| compound | symmetry | case | functional | result |
|---|---|---|---|---|
| orthorhombic La2NiCu | Amm2, No. 38 | +4.5% shear strain between [100] and [001] | r2SCAN | mean distance to the nearest neighbour 2.790 Å; shortest distance from Ni to its first shell of neighbours 2.649 Å; longest distance from Ni to its first shell of neighbours 3.415 Å |
| LaPtGa2 | Cmmm | -4.5% biaxial strain in the (010) plane, other dimensions held | r2SCAN | mean distance to the nearest neighbour 2.639 Å; shortest distance from Pt to its first shell of neighbours 2.467 Å; longest distance from Pt to its first shell of neighbours 2.965 Å |
| cubic Ba2MnTaO6 | Fm-3m, No. 225 | on the lattice of Ba2YbTaO6 | r2SCAN | mean distance to the nearest neighbour 2.234 Å; mean distance from the Mn site to its 6 nearest neighbours 2.155 Å |
| tetragonal Sr3Lu2O5Te | P4/mmm, No. 123 | on the lattice of Sr3Sc2O5Te | HSE06 | mean distance to the nearest neighbour 2.358 Å; mean distance from the Lu site to its 5 nearest neighbours 2.086 Å |